compound; symmetry; system; method; remark; result
β-Si3N4(0001) at a coverage of 6.0 F nm⁻² plus 6.0 NH nm⁻²; -; "top Si atom (originally bonded to 3 N and 1 F) carrying 1 tfac (the surface has 1 F fewer; tfac = trifluoroacetylacetonate), in-plane supercell area: 1.50 nm2"; r2SCAN+rVV10; -; "Bader charge of the Si atom 3.25 e; total Bader charge of the ligands -0.85 e; outward displacement of the Si atom 0.00 Å; length of the Si atom's shortest bond to the surface 1.69 Å; number of the Si atom's remaining bonds to the surface 3"
monoclinic HfO2; P21/c; Ti on Hf's site next to interstitial N, charge -1, on the O site with 3 Hf at 2.04 to 2.14 Å, atom: Ti with 7 O at 1.94 to 2.50 Å and 1 N at 1.98 Å, part of the defect; r²SCAN; -; Bader charge of Ti (ground state) 2.23 e
CdTe (F-43m) with Br replacing 1.56% of the Te atoms (2.3×10²⁰ cm⁻³); -; without spin-orbit coupling, r2SCAN+rVV10 cell size and shape kept as before doping, periodically spaced neutral dopants; r²SCAN; not checked against measurements; "Fermi level above the conduction band edge (undoped host with as many electrons in rigid bands) 0.777 eV; density of states at the Fermi level (undoped host with as many electrons in rigid bands) 7.1e+20 per eV per cm³"
wurtzite ZnO; -; lead on the zinc site (Pb_{Zn}), charge +1, spin 1/2, about C3v symmetry, nucleus: Pb with 4 O at 2.17 to 2.19 Å, part of the defect and with the most spin; r2SCAN on HSE06 geometries; -; net spin on the atom (in its Voronoi cell) 0.201 electrons